Within r²SCAN+U, Ag6Cu3F14 (P1) is found to have a first-neighbor distance r(Cu–F) of 1.87 Å and a first-neighbor distance r(Ag–F) of 2.13 Å.